DFT results

GGA-PBEsol predicts that orthorhombic Ti2Pb2P3F3 (space group Pmmm) has a longest distance from Pb to its first shell of neighbours of 3.159 Å.
GGA-PBEsol predicts that monoclinic PbHgAuP2 (space group Cm) (ε_[001] = -2.4%, uniaxial) has a longest distance from Pb to its first shell of neighbours of 3.713 Å and a mean transverse strain of 0.849 %.
GGA-PBEsol gives BaPb (space group Cmcm) (-1.6% biaxial strain in the (001) plane) a longest distance from Pb to its first shell of neighbours of 3.112 Å and a strain normal to the (001) plane of 1.077 %.
LDA gives orthorhombic PbAgPt (space group Imma) a longest distance from Pb to its first shell of neighbours of 3.451 Å.
GGA-PBEsol gives BaPb2Zr3O9 (space group Amm2) a longest distance from Pb to its first shell of neighbours of 2.354 Å.
GGA-PBEsol gives PbZrO3 (space group Amm2) (-0.75% uniaxial strain along [010]) a longest distance from Pb to its first shell of neighbours of 2.641 Å and a mean transverse strain of 0.258 %.
r²SCAN gives orthorhombic PbBaO3 (space group Imma) a longest distance from Pb to its first shell of neighbours of 2.177 Å.
r²SCAN gives orthorhombic SnPbSTe (space group Pmm2) (-1.5% (001) biaxial strain) a longest distance from Pb to its first shell of neighbours of 3.237 Å and a strain normal to the (001) plane of 1.317 %.
r²SCAN predicts that Pb3Zr2TiO9 (space group Amm2) (-3% biaxial strain in the (100) plane) has a longest distance from Pb to its first shell of neighbours of 2.728 Å and a strain normal to the (100) plane of 2.458 %.
GGA-PBE predicts that monoclinic SnGe6Pb (space group Pm) (+2% (100) biaxial strain) has a longest distance from Pb to its first shell of neighbours of 2.791 Å and a strain normal to the (100) plane of -0.902 %.
GGA-PBE gives monoclinic PbAg2O2 (space group C2/c) (-1.5% (001) biaxial strain) a longest distance from Pb to its first shell of neighbours of 2.485 Å and a strain normal to the (001) plane of 1.439 %.
GGA-PBEsol predicts that orthorhombic PbSnGeSi (space group Pmm2) (+3% (001) biaxial strain) has a longest distance from Pb to its first shell of neighbours of 2.736 Å and a strain normal to the (001) plane of -2.933 %.